First-principles data

Y4In3 in R-3 by DFT-r2SCAN → magnetic moment 0.00 Bohr magnetons per atom
BaSb2O6 in P-31m by PBE0 → magnetic moment 0.00 Bohr magnetons per atom
CuAu-ordered InGaSb2 in P-4m2 by DFT-r2SCAN → magnetic moment 0.00 Bohr magnetons per atom
orthoferrite SmFeO3 by r²SCAN+U (remark: 4f moments left out) → magnetic moment 0.00 Bohr magnetons per atom; vs expt.: saturation moment per atom = 0.0082 μB (orthoferrite, in a saturating field, weak ferromagnetic moment of canted antiferromagnet)
La2AlTe in Cmcm by r²SCAN+rVV10 (remark: the magnetic order is undecided) → magnetic moment 0.06 Bohr magnetons per atom
NiV3O8 in P1 by r²SCAN+U (remark: the magnetic order is undecided) → magnetic moment 0.25 Bohr magnetons per atom
Ge3Sb2O9 in P6_3/m by HSE06+D3 → magnetic moment 0.00 Bohr magnetons per atom
mitrofanovite Pt3Te4 by optB86b-vdW → magnetic moment 0.00 Bohr magnetons per atom